Calculated properties

Compound & Symmetry & System & Functional & Remark & Result \\
\hline
alpha-Al2O3 & R-3c & Si_Al–H_i, overall spin moment 0 μB when the defect charge is 0, 1 μB when it is -1 & hybrid DFT (HSE06) & such energies were too low in their lab check & vertical absorption energy for exciting an electron from the defect at charge -1 to the conduction band 3.43 eV; vertical optical emission energy, defect to valence band, charge -1 before capture 4.68 eV \\
m-ZrO2 & - & Ca_Zr–F_O, q = -1, 3-fold coordinated O site, host O–Zr bond lengths 2.05–2.16 Å & DFT (r2SCAN) & such values missed their lab check & defect-induced change in the 1s binding energy of one oxygen atom 3.3 Å from the center of the defect (initial-state model, relative to the perfect crystal) -0.08 eV; initial-state O 1s core-level binding-energy shift relative to the perfect crystal (single atom 3.4 Å from the defect center, lower value of the 2 inequivalent sites at that distance) -0.42 eV; O 1s BE shift vs. defect-free bulk in the initial-state approximation (single atom 3.4 Å from the defect centre, higher-valued of 2 environments at this distance) -0.12 eV; initial-state O 1s core-level binding-energy shift relative to the perfect crystal (single atom 3.6 Å from the defect center, lower value of the 2 inequivalent sites at that distance) -0.13 eV; oxygen 1s initial-state chemical shift in binding energy, referenced to the perfect lattice and averaged over the 2 atoms in the higher-valued of 2 distinct sets lying 3.6 Å from the centre of the defect -0.07 eV \\